With HSE06 hybrid DFT, we obtain for AgTaO3 in #148 a calculated band gap of 3.9 eV. Calculations on ScInGa2N4 in P2/m (+3% uniaxial strain along [001]) with r2SCAN meta-GGA yield a calculated band gap of 1.1 eV. Calculations on α-V2O5 in #59 (ε_biax = -0.5% in the (001) plane) with PBE0 yield a calculated band gap of 4.2 eV. As measured, unstrained V2O5 (Pmmn) has a band gap of 2.23 eV. Calculations on VRh3 in #166 with PBEsol+DMFT yield a calculated band gap of 0.0 eV.